compound, symmetry, method, bulk modulus B [GPa]
Cd2Zn2SSe3, #6, Stillinger-Weber (force field), 65
SiGeS2Se2, #11, PBE+D3(BJ), 41
Bi2Sb4Se2Te7, Cm, SevenNet-0+D3(BJ) (machine-learned potential), 43
CeNi2SiGe, #107, GGA-PBE, 125